First-principles data

Task: estimate the r2SCAN+rVV10 result for a surface Al atom (bonded to 6 O; 0.7 Å below the adsorbate-free surface's top heavy atom) beside reacted SiCl4 (split into Cl3Si (on Al and O) and Cl (on Al)) on pristine α-Al₂O₃(0001) (at a coverage of 0.73/nm²) (remark: other products may be lower).
Answer: minimum Al–O bond length 1.73 Å and distance from Al to its farthest bonded O neighbor 2.10 Å